Computed values

We ran QSGW on PbSSe in P2/m, #10 (1 + 1 superlattice) and found that its median energy of optical excitations is 4.546 eV.
When Co2IrMo4Rh in P4/mmm, #123 (1 + 1 superlattice) is calculated with r2SCAN+rVV10, the electronic DOS in a window of about ±0.4 eV centered on the Fermi energy is 0.615 states/eV per atom.
When HfO6SnZn2 in R3, #146 (2 + 2 superlattice) is calculated with HSE06+BSE, the refractive index at 589 nm including excitonic effects is 2.050.
When Pb2Sn4S4TeSe in Cm (2 + 2 superlattice) is calculated with PBEsol, the conduction-band effective mass is 0.63 mₑ.